Computed values

According to PBEsol, CsPrCdSe3 (space group #63) (-2% equibiaxial strain in (001)) has a longest distance from Se to its first shell of neighbours of 2.982 Å and a strain normal to the (001) plane of 0.640 %.
At the r2SCAN+rVV10 level, ordered GeSe0.75Te0.25 (space group #6) (+0.8% uniaxial deformation along [010]) shows a longest distance from Se to its first shell of neighbours of 2.592 Å and a mean transverse strain of -0.418 %.
At the r2SCAN level, SbTeSe3 (space group #11) (P = 1.5 GPa) (remark: doubtful: the cell's symmetry or starting geometry may have kept it from a lower structure) shows a longest distance from Se to its first shell of neighbours of 3.018 Å and a change in volume of -5.705 %.
According to HSE06, Pb6CdSnSe8 (space group #10) (-1% uniaxial deformation along [100]) has a longest distance from Se to its first shell of neighbours of 3.165 Å and a mean transverse strain of 0.321 %.
According to HSE06, Cd2Zn4S2TeSe3 (space group Cm) (+1% uniaxial strain along [001]) has a longest distance from Se to its first shell of neighbours of 2.687 Å and a mean transverse strain of -0.303 %.
According to HSE06, ordered GeSe0.5Te0.5 (space group #8) (+1.5% equibiaxial strain in (001)) has a longest distance from Se to its first shell of neighbours of 3.251 Å and a strain normal to the (001) plane of -1.150 %.
At the HSE06+D3 level, C4H8N2O2Se (space group P-1) (-1% biaxial strain in the (010) plane) shows a longest distance from Se to its first shell of neighbours of 1.931 Å and a strain normal to the (010) plane of 1.351 %.
At the r2SCAN+D3(BJ) level, V2Se3 (space group #12) (+1.6% uniaxial deformation along [010]) shows a longest distance from Se to its first shell of neighbours of 2.567 Å and a mean transverse strain of -0.309 %.
At the r2SCAN+rVV10 level, CuSiS2Se (space group C2/m) (+1.2% biaxial strain in the (001) plane) shows a longest distance from Se to its first shell of neighbours of 2.431 Å.
At the r2SCAN level, Zn3SSeTe (space group #44) (-1.5% uniaxial deformation along [010]) shows a longest distance from Se to its first shell of neighbours of 2.462 Å and a mean transverse strain of 0.442 %.
At the HSE06+D3 level, C8H6Se2 (space group #14) (P = 3 GPa) shows a longest distance from Se to its first shell of neighbours of 1.865 Å and a change in volume of -16.90 %.
At the r2SCAN+D3(BJ) level, TaSe2 (space group Fmm2) (+2% biaxial strain in the (010) plane) shows a longest distance from Se to its first shell of neighbours of 2.611 Å and a strain normal to the (010) plane of -0.513 %.
At the r2SCAN level, BeCu2PbSe4 (space group #40) shows a longest distance from Se to its first shell of neighbours of 2.457 Å.
According to HSE06, Ag2HgSiSe3Te (space group Cm) (-1.5% biaxial strain in the (010) plane) has a longest distance from Se to its first shell of neighbours of 2.794 Å and a strain normal to the (010) plane of 1.657 %.
According to r2SCAN+D3(BJ), HfSnS3Se (space group Cm) (-0.8% uniaxial strain along [010]) has a longest distance from Se to its first shell of neighbours of 2.682 Å and a mean transverse strain of 0.183 %.
According to r2SCAN, SrPbGeSe4 (space group #40) has a longest distance from Se to its first shell of neighbours of 2.377 Å.
At the HSE06+D3 level, H3Se2 (space group P1) (at 2 GPa) shows a longest distance from Se to its first shell of neighbours of 1.489 Å and a change in volume of -19.68 %.
At the HSE06 level, ordered CdS0.25Se0.5Te0.25 (space group #38) (P = 4 GPa) shows a longest distance from Se to its first shell of neighbours of 2.642 Å and a change in volume of -6.720 %.
At the r2SCAN+D3(BJ) level, Hf2VS2Se4 (space group #8) (+1% equibiaxial strain in (001)) shows a longest distance from Se to its first shell of neighbours of 2.744 Å and a strain normal to the (001) plane of -0.581 %.
At the HSE06 level, Cu2HfSSe2 (space group #12) (+1.2% uniaxial deformation along [010]) shows a longest distance from Se to its first shell of neighbours of 2.851 Å and a mean transverse strain of -0.354 %.
At the HSE06 level, Al2Se3S2 (space group #8) (+2% uniaxial deformation along [010]) shows a longest distance from Se to its first shell of neighbours of 2.823 Å and a mean transverse strain of -0.635 %.
According to r2SCAN, YNbSe4 (space group #15) (+0.75% equibiaxial strain in (100)) has a longest distance from Se to its first shell of neighbours of 3.023 Å and a strain normal to the (100) plane of -0.611 %.
According to r2SCAN+rVV10, ordered Zr0.5Ti0.5Se1.5Te0.5 (space group #8) (-3% equibiaxial strain in (100)) has a longest distance from Se to its first shell of neighbours of 2.659 Å and a strain normal to the (100) plane of 1.856 %.
According to r2SCAN+D3(BJ), PdNb2Se6 (space group #12) (-1% equibiaxial strain in (100)) has a longest distance from Se to its first shell of neighbours of 2.733 Å and a strain normal to the (100) plane of 0.635 %.
At the r2SCAN+D3(BJ) level, ZrPtSe3Te (space group #8) (P = 1.5 GPa) shows a longest distance from Se to its first shell of neighbours of 2.782 Å and a change in volume of -4.477 %.
At the HSE06+D3 level, C7H4F2Se (space group P21/m) (at 0.5 GPa) shows a longest distance from Se to its first shell of neighbours of 1.815 Å and a change in volume of -5.759 %.
At the r2SCAN level, ZnV2Se4 (space group #12) (+0.5% equibiaxial strain in (001)) shows a longest distance from Se to its first shell of neighbours of 2.776 Å and a strain normal to the (001) plane of -0.341 %.